Simulation summary

Q: What does DFT (PBEsol) give for the (001) surface of CrCo₂ (Cmcm) (3.9-Å-thick slab) (remark: doubtful)?
A: The γ_surf is 3.02 J m⁻².

Q: What does EAM (force field) give for the (110) surface of Pt₄Ni₅ (C2/m) (10.0-Å-thick slab)?
A: The γ_surf is 2.80 J m⁻².

Task: estimate the DFT (r2SCAN) result for the (100) surface of MgZn₄S₄Se (Imm2) (3.9-Å-thick slab).
Answer: γ_surf 0.44 J m⁻²

Q: What does r²SCAN+SOC give for the (001) surface of TiWSi (Pnma) (8.0-Å-thick slab)?
A: The γ_surf is 2.65 J m⁻².

Q: What does hybrid DFT (HSE06) give for the (001) surface of NbSn₂ (I4/mmm) (13.9-Å-thick slab) (remark: doubtful: it includes the strain energy of another functional's geometry)?
A: The γ_surf is 1.14 J m⁻².

Task: estimate the PET-MAD-S 1.6 (machine-learned potential) result for the (001) surface of Ra₂AuO₃ (Immm) (13.4-Å-thick slab).
Answer: γ_surf 0.41 J m⁻²

Task: estimate the DFT (r2SCAN) result for the (110) surface of AuCd-type MoPt (8.1-Å-thick slab).
Answer: γ_surf 2.86 J m⁻²

Task: estimate the PET-OMat-S (machine-learned potential) result for the (010) surface of Pb₄Cd₂S₃Se₃ (C2/m) (18.5-Å-thick slab).
Answer: γ_surf 0.30 J m⁻²

Q: What does DFT (PBEsol) give for the (100) surface of Y₅Sn₃ (I4/mcm) (11.9-Å-thick slab)?
A: The γ_surf is 1.21 J m⁻².

Q: What does DFT (PBEsol) give for the (010) surface of SrLaAu3 (Cmcm) (14.3 Å film)?
A: The γ_surf is 0.77 J m⁻².

Q: What does DFT (PBEsol) give for the (112̄0) surface of YMn₂Si (R3m) (5.8-Å-thick slab) (remark: doubtful)?
A: The γ_surf is 2.15 J m⁻².

Q: What does MACE-MPA-0 (machine-learned potential) give for the (100) surface of CrCo₅ (C2/m) (11.0-Å-thick slab)?
A: The γ_surf is 2.59 J m⁻².

Q: What does PET-OMAD-S (machine-learned potential) give for the (110) surface of HfPdAgAl (F-43m) (13.6 Å film)?
A: The γ_surf is 1.45 J m⁻².

Q: What does optPBE-vdW give for the (110) surface of LaYInGa (P4mm) (5.2 Å film) (remark: doubtful: it includes the strain energy of another functional's geometry)?
A: The γ_surf is 0.95 J m⁻².

Task: estimate the DFT (PBEsol) result for the (100) surface of Mn₂GaGe (I4mm) (6.8-Å-thick slab) (remark: doubtful).
Answer: γ_surf 2.11 J m⁻²

Task: estimate the r²SCAN+D4 result for the (100) surface of Zn₅SSe₂Te₂ (I4̄m2) (6.1-Å-thick slab).
Answer: γ_surf 0.50 J m⁻²

Q: What does DFT-LDA give for the (100) surface of MgCd₄Se₅ (I4̄) (9.6-Å-thick slab) (remark: doubtful: it includes the strain energy of another functional's geometry)?
A: The γ_surf is 0.81 J m⁻².

Q: What does r²SCAN+SOC give for the (112̄0) surface of Sc₄InGaN₂ (P6̄m2) (4.8-Å-thick slab) (remark: doubtful: it includes the strain energy of another functional's geometry)?
A: The γ_surf is 1.57 J m⁻².

Task: estimate the AM05 result for the (100) surface of In₃Al₂P₄As (Imm2) (8.1-Å-thick slab) (remark: doubtful: it includes the strain energy of another functional's geometry).
Answer: γ_surf 0.72 J m⁻²

Q: What does HISS give for the (100) surface of Sr₂MgIn₂ (P4/mbm) (15.8-Å-thick slab) (remark: doubtful: it includes the strain energy of another functional's geometry)?
A: The γ_surf is 0.62 J m⁻².

Q: What does PET-MAD-S 1.6 (machine-learned potential) give for the (110) surface of VW2Si6 (I4/mmm) (9.0 Å film)?
A: The γ_surf is 2.38 J m⁻².

Task: estimate the DFT (r2SCAN) result for the (001) surface of Ni₄AgS₈ (F4̄3m) (4.8-Å-thick slab).
Answer: γ_surf 0.35 J m⁻²

Q: What does hybrid DFT (HSE06) give for the (110) surface of CaLa5 (P4/mmm) (7.7 Å film) (remark: doubtful: it includes the strain energy of another functional's geometry)?
A: The γ_surf is 0.69 J m⁻².

Task: estimate the DFT (PBEsol) result for the (100) surface of ScNbCo₂Sb₂ (Pmn2₁) (10.5-Å-thick slab).
Answer: γ_surf 1.93 J m⁻²